Formula	Space group	Theory	ΔHf [eV per atom]	observed
Y3AlN	Pm-3m	r2SCAN meta-GGA	-1.1	-
HgBr2	I-42d	HSE06+D3	-0.5	HgBr2 (orthorhombic, Cmc21): formation enthalpy -170.7 kJ/mol, or -0.5897 eV/atom (298.15 K)
Cs2GeBr4	Cmcm	r2SCAN+rVV10	-1.5	-
Y4SiAs3	Pm-3m	r2SCAN meta-GGA	-1.5	-
CaHg6Cl8	R-3	r2SCAN+rVV10	-1.0	-
K3SbTe3	R3m	r2SCAN+rVV10	-0.9	-
Cu3Li2H	P-3m1	optB86b-vdW	-0.1	-
ordered Cd0.5Zn0.5Se	R3m	optB86b-vdW	-0.6	-
Al5NaGe	Amm2	r2SCAN+rVV10	0.0	-
Cu3PSe3S	Pmn21	r2SCAN meta-GGA	-0.2	-
BiNa2SbS4	Ccc2	r2SCAN meta-GGA	-0.8	-
TaPdCu3Te4	P-43m	r2SCAN+rVV10	-0.2	-